Computed values

HSE gives Cu on B's site in BN (F-43m) (charge 0, spin 1, about C2v symmetry, nucleus: B with 4 N at 1.53 to 1.57 Å, 2.65 Å from the atom with the most spin, mean of 4 alike) (remark: in a test radical the isotropic part was over 25% off the all-electron value) an isotropic ¹¹B hyperfine coupling a of -5.72 MHz and an axial ¹¹B hyperfine coupling b (A∥ = a + 2b) of 0.98 MHz.

HSE predicts that C on the Si site adjacent to B replacing Si in 4H-silicon carbide (P63mc) (4H polytype, charge 0, spin 1/2, on the quasi-cubic site of Si and the quasi-cubic site of Si, about C1 symmetry, nucleus: B with 3 C at 1.64 Å, part of the defect, 2.64 Å from the atom with the most spin) (remark: in a test radical the isotropic part was over 25% off the all-electron value) has an isotropic ¹¹B hyperfine coupling a of 2.32 MHz and an axial ¹¹B hyperfine coupling b (A∥ = a + 2b) of 1.45 MHz.

PBEsol on HSE06 geometries gives the Al vacancy adjacent to B replacing Al in wurtzite aluminum nitride (charge -1, spin 1, about C1 symmetry, nucleus: B with 4 N at 1.59 to 1.66 Å, part of the defect, 1.59 Å from the atom with the most spin) an isotropic ¹¹B hyperfine coupling a of -8.82 MHz, an axial ¹¹B hyperfine coupling b (A∥ = a + 2b) of 1.09 MHz, a quadrupole coupling eQVzz/h of ¹¹B of -0.42 MHz and a net spin on the atom (in its Voronoi cell) of -0.006 electrons.

PBEsol on HSE06 geometries gives Mn replacing Ga adjacent to B replacing Ga in hexagonal gallium nitride (charge +2, spin 1, about Cs symmetry, nucleus: B with 3 N at 1.53 Å, part of the defect, 3.64 Å from the atom with the most spin) an isotropic ¹¹B hyperfine coupling a of -0.12 MHz, an axial ¹¹B hyperfine coupling b (A∥ = a + 2b) of 0.51 MHz, a quadrupole coupling eQVzz/h of ¹¹B of 3.32 MHz and a net spin on the atom (in its Voronoi cell) of 0.003 electrons.